DFT results

compound	space group	case	functional	result
β-AgGaO2	-	-	AMSET without the carriers' screening of phonons (r2SCAN's bands fitted to HSE06's, with spin-orbit coupling)	μh (AMSET, 600 K) 0.0 cm²/Vs; maximum p-type power factor at 600 K from AMSET 1.4 μW/(cm K²); AMSET thermopower at 600 K for 10¹⁹ cm⁻³ hole doping 636 μV/K; peak p-type ZT at 600 K with an assumed lattice thermal conductivity 0.08; AMSET hole mobility along the second-best axis at 600 K 0.0 cm²/Vs; inverse hole lifetime due to polar phonons in the impurity-free crystal at 600 K 729.8 per ps
Mg4 S1 Se3	R3m	-	AMSET without the carriers' screening of phonons (r2SCAN's bands fitted to HSE06's, with spin-orbit coupling)	μh (AMSET, 600 K) 3 cm²/Vs; maximum p-type power factor at 600 K from AMSET 4.3 μW/(cm K²); AMSET thermopower at 600 K for 10¹⁹ cm⁻³ hole doping 436 μV/K; peak p-type ZT at 600 K with an assumed lattice thermal conductivity 0.19; AMSET hole mobility along the second-best axis at 600 K 5 cm²/Vs; inverse hole lifetime due to polar phonons in the impurity-free crystal at 600 K 272.4 per ps
BaGe2	Pnma	temperature: 600, bands: hse06, carriers: holes, doping: 19	AMSET without the carriers' screening of phonons (r2SCAN's bands fitted to HSE06's, with spin-orbit coupling)	μh (AMSET, 600 K) 22 cm²/Vs; AMSET hole mobility along the second-best axis at 600 K 15 cm²/Vs; fraction of hole scattering due to polar phonons in the pure crystal at 600 K 98 %; inverse hole lifetime due to polar phonons in the impurity-free crystal at 600 K 130.0 per ps; μh (p = 10¹⁹ cm⁻³, 600 K, AMSET) 19 cm²/Vs; hole conductivity σp from AMSET (10¹⁹ holes/cm³, 600 K) 31 S/cm
Cl1 O2 Sb1 Sr1	Cmcm	-	AMSET without the carriers' screening of phonons (r2SCAN's bands fitted to HSE06's, with spin-orbit coupling)	μh (AMSET, 600 K) 1 cm²/Vs; maximum p-type power factor at 600 K from AMSET 2.5 μW/(cm K²); AMSET thermopower at 600 K for 10¹⁹ cm⁻³ hole doping 525 μV/K; peak p-type ZT at 600 K with an assumed lattice thermal conductivity 0.14; AMSET hole mobility along the second-best axis at 600 K 1 cm²/Vs; inverse hole lifetime due to polar phonons in the impurity-free crystal at 600 K 789.8 per ps
As1 Se2	P21	-	AMSET without the carriers' screening of phonons (r2SCAN's bands fitted to HSE06's, with spin-orbit coupling)	μh (AMSET, 600 K) 7 cm²/Vs; maximum p-type power factor at 600 K from AMSET 9.1 μW/(cm K²); AMSET thermopower at 600 K for 10¹⁹ cm⁻³ hole doping 482 μV/K; peak p-type ZT at 600 K with an assumed lattice thermal conductivity 0.47; AMSET hole mobility along the second-best axis at 600 K 8 cm²/Vs; inverse hole lifetime due to polar phonons in the impurity-free crystal at 600 K 162.3 per ps
Al1 Cu1 S1 Se1	I212121	-	AMSET without the carriers' screening of phonons (r2SCAN's bands fitted to HSE06's, with spin-orbit coupling)	μh (AMSET, 600 K) 10 cm²/Vs; maximum p-type power factor at 600 K from AMSET 18.1 μW/(cm K²); AMSET thermopower at 600 K for 10¹⁹ cm⁻³ hole doping 499 μV/K; peak p-type ZT at 600 K with an assumed lattice thermal conductivity 0.62; AMSET hole mobility along the second-best axis at 600 K 10 cm²/Vs; inverse hole lifetime due to polar phonons in the impurity-free crystal at 600 K 126.0 per ps
Ag1 Ga1 S1 Te1	Cc	-	AMSET without the carriers' screening of phonons (r2SCAN's bands fitted to HSE06's, with spin-orbit coupling)	μh (AMSET, 600 K) 23 cm²/Vs; maximum p-type power factor at 600 K from AMSET 5.4 μW/(cm K²); AMSET thermopower at 600 K for 10¹⁹ cm⁻³ hole doping 327 μV/K; peak p-type ZT at 600 K with an assumed lattice thermal conductivity 0.25; AMSET hole mobility along the second-best axis at 600 K 16 cm²/Vs; inverse hole lifetime due to polar phonons in the impurity-free crystal at 600 K 104.7 per ps
pyroxene-type BiGaO3	-	-	AMSET without the carriers' screening of phonons (r2SCAN's bands fitted to HSE06's, with spin-orbit coupling)	μh (AMSET, 600 K) 1 cm²/Vs; maximum p-type power factor at 600 K from AMSET 3.0 μW/(cm K²); AMSET thermopower at 600 K for 10¹⁹ cm⁻³ hole doping 507 μV/K; peak p-type ZT at 600 K with an assumed lattice thermal conductivity 0.16; AMSET hole mobility along the second-best axis at 600 K 1 cm²/Vs; inverse hole lifetime due to polar phonons in the impurity-free crystal at 600 K 738.9 per ps
chalcopyrite ZnGeP2	I-42d	-	AMSET without the carriers' screening of phonons (r2SCAN's bands fitted to HSE06's, with spin-orbit coupling)	μh (AMSET, 600 K) 115 cm²/Vs; AMSET thermopower at 600 K for 10¹⁹ cm⁻³ hole doping 410 μV/K; AMSET hole mobility along the second-best axis at 600 K 110 cm²/Vs; inverse hole lifetime due to polar phonons in the impurity-free crystal at 600 K 29.1 per ps; fraction of hole scattering due to polar phonons in the pure crystal at 600 K 86 %; hole conductivity σp from AMSET (10¹⁹ holes/cm³, 600 K) 106 S/cm
Bi3 Br1 Se4	C2/m	-	AMSET without the carriers' screening of phonons (r2SCAN's bands fitted to HSE06's, with spin-orbit coupling)	μh (AMSET, 600 K) 4 cm²/Vs; maximum p-type power factor at 600 K from AMSET 3.0 μW/(cm K²); AMSET thermopower at 600 K for 10¹⁹ cm⁻³ hole doping 410 μV/K; peak p-type ZT at 600 K with an assumed lattice thermal conductivity 0.17; AMSET hole mobility along the second-best axis at 600 K 2 cm²/Vs; inverse hole lifetime due to polar phonons in the impurity-free crystal at 600 K 353.1 per ps
1T-HfSe2	P-3m1	temperature: 600, bands: hse06, carriers: holes, doping: 19	AMSET without the carriers' screening of phonons (r2SCAN's bands fitted to HSE06's, with spin-orbit coupling)	μh (AMSET, 600 K) 20 cm²/Vs; AMSET hole mobility along the second-best axis at 600 K 24 cm²/Vs; fraction of hole scattering due to polar phonons in the pure crystal at 600 K 97 %; inverse hole lifetime due to polar phonons in the impurity-free crystal at 600 K 187.1 per ps; μh (p = 10¹⁹ cm⁻³, 600 K, AMSET) 18 cm²/Vs; hole conductivity σp from AMSET (10¹⁹ holes/cm³, 600 K) 29 S/cm
K2PtO2	Immm	-	AMSET without the carriers' screening of phonons (r2SCAN's bands fitted to HSE06's, with spin-orbit coupling)	μh (AMSET, 600 K) 1 cm²/Vs; maximum p-type power factor at 600 K from AMSET 3.4 μW/(cm K²); AMSET thermopower at 600 K for 10¹⁹ cm⁻³ hole doping 537 μV/K; peak p-type ZT at 600 K with an assumed lattice thermal conductivity 0.18; AMSET hole mobility along the second-best axis at 600 K 1 cm²/Vs; inverse hole lifetime due to polar phonons in the impurity-free crystal at 600 K 748.9 per ps
KPb	I41/acd	-	AMSET without the carriers' screening of phonons (r2SCAN's bands fitted to HSE06's, with spin-orbit coupling)	μh (AMSET, 600 K) 5 cm²/Vs; maximum p-type power factor at 600 K from AMSET 2.7 μW/(cm K²); AMSET thermopower at 600 K for 10¹⁹ cm⁻³ hole doping 394 μV/K; peak p-type ZT at 600 K with an assumed lattice thermal conductivity 0.15; AMSET hole mobility along the second-best axis at 600 K 6 cm²/Vs; inverse hole lifetime due to polar phonons in the impurity-free crystal at 600 K 179.2 per ps
Ba2 In1 O6 Sb1	Fm-3m	-	AMSET without the carriers' screening of phonons (r2SCAN's bands fitted to HSE06's, with spin-orbit coupling)	μh (AMSET, 600 K) 1 cm²/Vs; maximum p-type power factor at 600 K from AMSET 4.6 μW/(cm K²); AMSET thermopower at 600 K for 10¹⁹ cm⁻³ hole doping 572 μV/K; peak p-type ZT at 600 K with an assumed lattice thermal conductivity 0.25; AMSET hole mobility along the second-best axis at 600 K 1 cm²/Vs; inverse hole lifetime due to polar phonons in the impurity-free crystal at 600 K 710.9 per ps
Y2TeS2	Immm	-	AMSET without the carriers' screening of phonons (r2SCAN's bands fitted to HSE06's, with spin-orbit coupling)	μh (AMSET, 600 K) 5 cm²/Vs; maximum p-type power factor at 600 K from AMSET 4.9 μW/(cm K²); AMSET thermopower at 600 K for 10¹⁹ cm⁻³ hole doping 433 μV/K; peak p-type ZT at 600 K with an assumed lattice thermal conductivity 0.26; AMSET hole mobility along the second-best axis at 600 K 3 cm²/Vs; inverse hole lifetime due to polar phonons in the impurity-free crystal at 600 K 329.6 per ps
Cu1 Ga3 P2 Se2	P-4m2	temperature: 600, carriers: holes, doping: 19	AMSET, without screening, in r2SCAN	μh (AMSET, 600 K) 20 cm²/Vs; AMSET thermopower at 600 K for 10¹⁹ cm⁻³ hole doping 487 μV/K; maximum p-type power factor at 600 K from AMSET 27.0 μW/(cm K²)